Simulation summary

AgCaS3Y in P21/m was studied in HLE17, where its computed band gap equals 1.78 eV.